Computed values

- cubic W [Pm-3n, cubic], point defect Ti$_{\mathrm{W}}$ (14-fold site), Ti doping level: 12.5%: PBEsol+DMFT largest local d moment surviving at long times in the paramagnet 0.096 Bohr magnetons, maximum instantaneous local moment of a d shell 1.576 Bohr magnetons
- tetragonal CuPt$_{2}$Co [P4/mmm, tetragonal], (110) surface, 5.7 Å thick film: PBEsol+DMFT largest local d moment surviving at long times in the paramagnet 1.881 Bohr magnetons, maximum instantaneous local moment of a d shell 2.019 Bohr magnetons
- infinite-layer CuSrO$_{2}$, point defect Al$_{\mathrm{Cu}}$, Al doping level: 12.5%: PBEsol+DMFT largest local d moment surviving at long times in the paramagnet 0.566 Bohr magnetons, maximum instantaneous local moment of a d shell 0.921 Bohr magnetons
- cubic ZnNiPd$_{2}$ [Fm-3m, cubic]: PBEsol+DMFT largest local d moment surviving at long times in the paramagnet 0.839 Bohr magnetons, maximum instantaneous local moment of a d shell 1.026 Bohr magnetons
- trigonal VMo$_{3}$S$_{3}$Se$_{5}$ [P3m1, trigonal], point defect Fe$_{\mathrm{Mo}}$ (site 1 of 3), 1/9 substitution: PBEsol+DMFT largest local d moment surviving at long times in the paramagnet 0.801 Bohr magnetons, maximum instantaneous local moment of a d shell 1.893 Bohr magnetons
- beta-Al2TiO5 [Cmcm], Ni substituting for Al, 12.5% Ni: PBEsol+DMFT (remark: doubtful: the result may owe much to the strain of another method's geometry) largest local d moment surviving at long times in the paramagnet 2.681 Bohr magnetons, maximum instantaneous local moment of a d shell 2.731 Bohr magnetons
- hexagonal Co$_{3}$Mn [P-6m2, hexagonal], (11-20) surface, 3.7 Å thick film: PBEsol+DMFT largest local d moment surviving at long times in the paramagnet 3.959 Bohr magnetons, maximum instantaneous local moment of a d shell 4.042 Bohr magnetons
- RuO2 [Pa-3]: PBEsol+DMFT largest local d moment surviving at long times in the paramagnet 0.521 Bohr magnetons, maximum instantaneous local moment of a d shell 1.677 Bohr magnetons
- trigonal AgPdV$_{2}$S$_{4}$ [P-3m1, trigonal], neutral vanadium-on-Ag antisite defect, periodic cell with 32 atoms: PBEsol+DMFT largest local d moment surviving at long times in the paramagnet 3.502 Bohr magnetons, maximum instantaneous local moment of a d shell 3.599 Bohr magnetons
- Rh$_{8}$V, (100) thin film, ≈8-Å-thick layer, film plane {110} in the underlying cubic frame: PBEsol+DMFT largest local d moment surviving at long times in the paramagnet 0.229 Bohr magnetons, maximum instantaneous local moment of a d shell 1.844 Bohr magnetons, mass enhancement m*/m 1.258
- cubic AlNiRhMn [F-43m, cubic]: PBEsol+DMFT largest local d moment surviving at long times in the paramagnet 3.670 Bohr magnetons, maximum instantaneous local moment of a d shell 3.811 Bohr magnetons
- orthorhombic Ga$_{3}$Co$_{5}$ [Cmmm, orthorhombic], point defect In$_{\mathrm{Ga}}$ (8-fold site), 1/12 substitution: PBEsol+DMFT largest local d moment surviving at long times in the paramagnet 1.726 Bohr magnetons, maximum instantaneous local moment of a d shell 1.924 Bohr magnetons